Calculated properties

| crystal | symmetry | case | theory | theoretical band gap [eV] |
|---|---|---|---|---|
| C16H20S2 | P-1 | at a pressure of 4 GPa | r2SCAN+D3(BJ) | 2.44 |